First-principles data

r²SCAN gives tetragonal TaCeN3 [P4mm] a net magnetic moment of 0.0 μB per atom.
r²SCAN gives tetragonal AlAuSr [I4_1md] a net magnetic moment of 0.0 μB per atom.
GGA-PBEsol gives tetragonal Ga2RuLi [P4/mmm] a net magnetic moment of 0.0 μB per atom.
GGA-PBEsol gives cubic BiCu2Pt [F-43m] a net magnetic moment of 0.0 μB per atom.
r2SCAN+rVV10 gives ilmenite TiCdO3 [R-3] a net magnetic moment of 0.0 μB per atom.
r²SCAN gives rhombohedral Al4AuLaGe2 [R-3m] a net magnetic moment of 0.0 μB per atom.
r²SCAN predicts that trigonal Ge2O3H3F [P31m] has a net magnetic moment of 0.0 μB per atom.
r²SCAN predicts that jacutingaite (Pt2HgSe3) has a net magnetic moment of 0.0 μB per atom.
r2SCAN+rVV10 gives β-CsSiH3 a net magnetic moment of 0.0 μB per atom.
r²SCAN gives monoclinic TaAlO4 [P2_1/c] a net magnetic moment of 0.0 μB per atom.
HSE predicts that Li5VO2F4 [P-3m1] has a net magnetic moment of 0.0 μB per atom.
r²SCAN gives rhombohedral GaScO3 [R3m] a net magnetic moment of 0.0 μB per atom.